LAK on r2SCAN geometries gives BAs (F-43m) with S on 3.12% of the As sites (1.1×10²¹ cm⁻³) (periodic array of neutral dopants, at the undoped r2SCAN lattice, no spin-orbit coupling) (remark: the same calculation in HSE06 missed its lab check) a calculated Δ(E_C − E_V) on doping for the host-like band edges of -0.029 eV.
HSE06 on r2SCAN+rVV10 geometries gives non-polar orthorhombic (Pbcn) HfO2 with Lu on 6.25% of the cation sites and compensating vacancies on 1.56% of the O sites (clamped to the polar phase's (001) plane at -2% biaxial strain, in its own lowest orientation, one quasi-random Hf30Lu2O63 cell) (remark: not checked against measurements) a relative energy (polar Pca2_1 film = 0) of -12.5 meV per formula unit.
HSE06-D3(BJ)//r2SCAN+rVV10 with a ωB97M-V cluster correction gives the reaction Cl* + H* → HCl(g) (recombinative desorption) at the two atoms of the upper terrace's last dimer (Si-Cl and Ge-H) on otherwise hydrogen-covered silicon (001)-(2×1) surface with SB steps in the rebonded configuration (4.73 nm² surface cell) (remark: not checked against measurements) a reaction energy to the separated products of 2.74 eV, a reaction energy, final state = products on the surface before desorption of 2.51 eV and a desorption energy E_des (gaseous product) of 0.23 eV.
DFT (PBEsol) gives the band of the bend of OH bonded to Si (one mode per cell) at the reacting site before the step O-H* + HfCl4 → O-HfCl3* + HCl on dried amorphous SiO2 slab with a free OH coverage of 1.4 per nm² and strained Si exposed at the surface (cell area 1.5 nm²) (remark: not checked against measurements; one small patch, and a learned potential made the glass) a per-cell infrared absorption intensity for light polarized normal to the surface of 54 km/mol.
HSE06 hybrid DFT predicts that La on Hf's site in HfZrO4 (space group Pc) (net spin 3 μB at charge +2 and 2 μB at charge +1) (remark: the same atoms are lower as another defect; the spin is unsure; from an extrapolated curve; such values missed their lab check) has a Franck–Condon shift d_FC in charge state +2, from the geometry of charge state +1 of 0.99 eV and a S (q = +2, from the q = +1 geometry) of 29.
PBEsol on HSE06 geometries gives the (Cd_Ga + Sc_Ga) complex in wurtzite gallium(III) nitride (space group P63mc, hexagonal) (charge 0, spin 1/2, about Cs symmetry, nucleus: N with 3 Ga at 1.95 Å and 1 Cd at 2.28 Å, with the most spin) an a_iso(¹⁴N) of 9.07 MHz, an axial part b of the ¹⁴N hyperfine interaction (A∥ = a_iso + 2b) of 13.7 MHz, an e²Qq/h (¹⁴N) of 1.37 MHz and a spin-up minus spin-down electron count in the atom's Voronoi cell of 0.289 electrons.
rev-vdW-DF2 predicts that CH3CH2OH* → CH3CH2O* + H* on acac-precovered Ru(0001) (2.5 acac/nm²) (1.59 nm² cell, acac: acetylacetonate) (remark: this method missed its lab check on clean surfaces' barriers; the barrier may be too high, as the path starts above the reactants' lowest state) has an activation energy from the adsorbed reactant of 0.94 eV.
rev-vdW-DF2//r2SCAN+rVV10 predicts that the etch step *OH + *OH → *O + H2O(g) (H2O forming from OH and a neighbouring OH; once the site has reacted with 2 HCl) on pristine (1-102) facet of α-Al2O3 (1.22 nm² surface cell) (remark: not checked against measurements; the initial surface may have a lower form) has an energy barrier of 1.43 eV and a reverse barrier from the adsorbed products of 0.05 eV.
rev-vdW-DF2 predicts that atomic Cl adsorbed on Si-terminated NiSi2(111) precovered with 15.6 Ni per nm² (1.15 nm² cell) has a d_min(Cl–Ni), adsorbate Cl to surface Ni of 2.34 angstrom.
HSE06 hybrid DFT gives HfO2 (polar orthorhombic, No. 29) doped with Mg and Nb on 6.25% and 12.5% of the cation sites respectively (σ = 0, single SQS configuration, Hf26Nb4Mg2O64) (remark: not checked against measurements) a bulk modulus (Voigt–Reuss–Hill average) of 188 GPa and an isotropic aggregate shear modulus, (G_V + G_R)/2 of 106 GPa.
optB88-vdW//rev-vdW-DF2 predicts that N2O* on PF3-precovered Ir(111), 2.9 PF3 nm⁻² (surface cell area 1.03 nm²) (remark: the same calculation in rev-vdW-DF2 missed its lab check on clean surfaces) has an adsorption energy (negative values indicate binding) of -0.71 eV and a ΔΔE_ads vs. clean surface (positive = weaker binding) of -0.12 eV.
transition-state theory on HSE06-D3(BJ)//r2SCAN+rVV10 predicts that the reaction O-H* + SiMeCl3 → O-SiMeCl2* + HCl (first ligand exchange) on hydroxylated m-HfO2(-111) with 2.3 terminal and 2.3 bridging OH per nm² (1.31 nm² supercell) (remark: r2SCAN+rVV10 missed its lab check on barriers; a lower path may exist) has a log_10 r for barrier crossing from the gas phase (r in s⁻¹ per unoccupied site, p = 1 Torr, T = 300 °C) of 2.6, a log_10 r for barrier crossing from the gas phase (r in s⁻¹ per unoccupied site, p = 1 Torr, T = 400 °C) of 2.3, a log₁₀ k from the initial state at 100 °C, with k in s⁻¹ of 3.8, a log₁₀ k from the initial state at 200 °C, with k in s⁻¹ of 5.6, a log₁₀ k from the initial state at 300 °C, with k in s⁻¹ of 6.8 and a log₁₀ k from the initial state at 400 °C, with k in s⁻¹ of 7.6.
r2SCAN meta-GGA gives a Zn atom (bonded to 4 O; 2.72 Å from the defect) at an O vacancy with one H 3.6 Å away (charge -1; as H on metal; the missing O was bonded to 1 In and 3 Zn; the metals nearest to the vacant site are In at 2.0 Å, Zn at 2.1 Å, In at 2.4 Å, In at 2.6 Å and Zn at 3.1 Å) in amorphous indium-zinc oxide (1:1 In:Zn) (remark: not checked against measurements; a learned potential made the glass; it may ionize in a larger cell; metals trap two of the electrons, and in HSE06 such forms are almost never as stable as charge +1; without the cell's charged background, about 0.2 eV higher per unit of positive charge; with the core hole its sign may differ) an initial-state ΔBE(Zn 1s) vs. the Zn mean in the defect-free film of 0.07 eV and an initial-state contribution to the Zn 1s binding energy shift, referenced to the same atom with no defect present of 0.06 eV.
HSE06 hybrid DFT gives Tc on Ge's site in rutile GeO2 (space group P42/mnm) (charge +1, spin 1, about C2h symmetry, nucleus: Ge with 6 O at 1.85 to 1.91 Å, 2.93 Å from the atom with the most spin, mean of 2 alike) (remark: the ground state is unsure; the isotropic part lacks core polarization) an a_iso(⁷³Ge) of -15.9 MHz and a b(⁷³Ge) (hyperfine tensor with A∥ = a + 2b) of -0.51 MHz.
r2SCAN+rVV10 predicts that a short-circuited capacitor of wurtzite Al0.67Sc0.33N (0001) between a W(110) bottom electrode and an Al(111) top electrode (8 cation planes thick, ordered alloy with zigzag chains of the rarer cation, bcc W and fcc Al strained to fit the film, abrupt single-domain model, polarized toward the top interface, planes counted from the interface that the polarization points away from) (remark: not checked against measurements) has a g(E_F) for cation layer 1 of 0.050 per eV per cation, a g(E_F) for cation layer 2 of 0.0052 per eV per cation, a g(E_F) for cation layer 3 of 0.00071 per eV per cation, a g(E_F) for cation layer 4 of 0.00010 per eV per cation, a g(E_F) for cation layer 5 of 0.00016 per eV per cation and a g(E_F) for cation layer 6 of 0.00069 per eV per cation.
rev-vdW-DF2 predicts that the SiH3Cl* → SiH2Cl* + H* step on NiSi(111) with Ni/Si termination and a dmap precoverage of 1.9 nm⁻² (1.54 nm² cell, dmap: 1-dimethylamino-2-propoxide) (remark: this method missed its lab check on clean surfaces' barriers; the layer rearranges into a lower form than its reference; the layer has a lower arrangement that the search missed) has a reverse activation barrier from the separately adsorbed products of 1.05 eV.
HSE06-D3(BJ)//r2SCAN+rVV10 predicts that the reaction La* + 3 Cl* + NH3(g) → La vacancy + LaCl2(NH2)(g) + HCl(g) at a top La atom (originally bonded to 8 Cl) on LaCl3 surface with (10-10) orientation (1.96 nm² surface cell) (remark: r2SCAN+rVV10 missed its lab check on which materials etch) has a total reaction energy per atom removed of 6.46 eV.
LAK on r2SCAN geometries gives an O atom (bonded to 2 Ga and 2 Zn; 2.38 Å from the defect) at an O vacancy holding two H (charge +2; as one H on metal and a hydroxyl; the missing O was bonded to 2 Ga and 2 Zn; nearest metals Ga at 1.7 Å, Ga at 2.3 Å, Zn at 2.4 Å, Zn at 2.5 Å and Ga at 3.5 Å) in amorphous gallium-zinc oxide (2:1 Ga:Zn) (remark: such values missed their lab check; a learned potential made the glass) a ¹⁷O quadrupolar coupling constant C_Q of -3.53 MHz.
HSE06 hybrid DFT gives the Ta_Zn defect in Zn4SeS3 (space group P-43m, cubic) (ordered phase of the alloy) an emission FWHM at 300 K for electron capture in charge state +2 of 0.32 eV.
r2SCAN meta-GGA gives C on a Si site at the Si-terminated NiSi2(111)/Ti-terminated TiN(111) coincidence interface (substitutional at the Si site under greatest compression, 0.88 nm² per solute, 7:12 supercell matching, rotation 10.9°, in-plane strain in TiN of -2.8% and -2.8%) (remark: not checked against measurements; an idealized interface, with no sites tried inside the TiN; the solute relaxes over 1 Å off that site) a segregation energy from its most stable form, off the lattice sites beside an empty Si site, in bulk NiSi2 (negative if bound) of -1.13 eV.
ωB97M-V//ωB97X-D3(BJ) gives the gas-phase abstraction Rh(EtCp)(cod) + H → Rh(cyclo[C(CH2CH2)CHCHCHCH])(cod) + H2 (cod: 1,5-cyclooctadiene) (remark: this method missed its lab check on activation energies) an enthalpic barrier at 298 K from infinitely separated reactants along the doublet reaction path of 36.2 kJ/mol.
LDA on r2SCAN+rVV10 geometries predicts that an orthorhombic (Pca2_1) Hf0.5Zr0.5O2(001) ferroelectric capacitor with Ti-terminated TiN(111) electrodes at zero bias (8 cation planes thick, ordered alloy, rock-salt TiN strained to the film, abrupt single-domain model, polarization relative to cubic fluorite, Ta in place of the metal of the electrode's first plane at the top interface, polarized toward the top interface) (remark: not checked against measurements; the reference film became distorted at an interface) has a modification-induced shift of the top electron barrier height relative to the unmodified interface of 0.77 eV.
HSE06-D3(BJ)//r2SCAN+rVV10 gives the reaction OH* + H* → O* + H2(g) (elimination from an adsorbed fragment; the group's H leaves with the other site's H, and its O atom bonds to that site) at two bonded surface atoms (Al-OH and N-H) on AlN(10-10), otherwise clean (1.23 nm² supercell) (remark: not checked against measurements; its electronic state is in doubt) a ΔE‡, largest minimum-to-saddle rise of 5.12 eV and an E_b,rev (largest rise from a minimum to a transition state) of 0.74 eV.
r2SCAN meta-GGA predicts that Cl hopping between interstitial positions in vanadium aluminum carbide (space group P63/mmc, hexagonal) (remark: not checked against measurements) has an activation barrier for 3D migration neglecting zero-point vibrational energy of 4.77 eV and an E_m (3D diffusion, with ZPE) of 4.77 eV.